| formula | symmetry | method | ΔEf [eV atom⁻¹] | experiment |
|---|---|---|---|---|
| IrTmGe2 | No. 71 | r2SCAN | -0.9 | - |
| ZnNi2Nb | No. 225 | r2SCAN | -0.2 | - |
| Ti5Mn3O12 | No. 1 | r2SCAN+U | -2.9 | - |
| LiKTe | No. 129 | HSEsol | -1.2 | - |
| Tb2O2BrCl | No. 129 | rev-vdW-DF2 | -3.2 | - |
| Pt2LuO4 | No. 88 | r2SCAN | -1.8 | - |
| MoTa3CN3 | No. 25 | r2SCAN+rVV10 | -1.1 | - |
| AgAl3Te5 | C2221 | r2SCAN | -0.5 | - |
| ScTaCo6B4 | P6/mmm | r2SCAN | -0.4 | - |
| Rb2ThUO6 | P4/mmm | r2SCAN | -3.1 | - |
| Al2Pb2Ba3O10 | No. 164 | r2SCAN | -2.4 | - |
| Bi3PbBa4O12 | No. 10 | r2SCAN | -2.0 | - |
| 1T-manganese disulphide | - | r2SCAN | -0.8 | MnS2 (hauserite, Pa-3): formation enthalpy -223.8 kJ/mol (298.15 K) |
| PtKGe2 | No. 166 | r2SCAN+rVV10 | -0.4 | - |
| VMnMgTe3 | No. 188 | r2SCAN+rVV10 | -0.7 | - |
| AlLiSeBr2 | No. 9 | r2SCAN | -1.4 | - |
| Rb2SnI6 | P4/mnc | PBE | -0.9 | - |
| ZnBaOTe | No. 186 | HSE06 | -1.8 | - |
| FeBe3RbF9 | No. 174 | r2SCAN | -3.2 | - |
| LuMoO5H | No. 14 | r2SCAN | -2.6 | - |
| Cu2MgS2 | P-3m1 | HSE06 | -0.8 | - |
| MgH2P2O5 | Ama2 | PBE | -1.8 | - |
| Hg2Ho | No. 191 | PBE | -0.4 | - |
| MnLi2As | No. 216 | PBE | -0.3 | - |